Simulation summary

We ran r²SCAN on HSE06 geometries on a defect pair of substitutional Mg and substitutional S in cubic diamond (carbon) (-1 charge state, S = 1/2, symmetry close to Cs) (remark: this charge is never the stable one; probably depends on the cell's size) and found that its combined contribution of all carbon atoms to the net spin magnetisation is 0.78 electrons, its combined contribution of all magnesium atoms to the net spin magnetisation is 0.00 electrons and its combined contribution of all sulfur atoms to the net spin magnetisation is 0.21 electrons.